Computed values

When interstitial H in amorphous In-Al-Zn oxide (In:Al:Zn = 3:1:2) (154-atom sample no. 6) is calculated with r2SCAN + transition-state theory (remark: a learned potential made the glass; not checked against measurements), the ratio of the proton's diffusivity to the deuteron's (at 100 °C) is 1.4, the ratio of the proton's diffusivity to the deuteron's (at 200 °C) is 1.4, the ratio of the proton's diffusivity to the deuteron's (at 300 °C) is 1.4 and the ratio of the proton's diffusivity to the deuteron's (at 400 °C) is 1.4.